First-principles data

Ta2WB2 (No. 127) | r²SCAN | volume: 12.2 Å³ per atom
GaB4As5 (No. 44) | GGA-PBEsol | volume: 15.2 Å³ per atom
Ga8P2As4BiSb (No. 121) | GFN1-xTB (tight binding) | volume: 25.7 Å³ per atom
W2Al5 (No. 127) | PET-OMat-S (machine-learned potential) | volume: 16.4 Å³ per atom
Nb3PtS8 (No. 164) | rVV10 | volume: 20.2 Å³ per atom
Sr2Ir2GaSi (No. 99) | PET-OMat-S (machine-learned potential) | volume: 23.5 Å³ per atom
TiRuPtSn (No. 44) | HSE06 | volume: 15.7 Å³ per atom
RbCo2Se2 (I4/mmm) | HSE06 (remark: doubtful) | volume: 23.1 Å³ per atom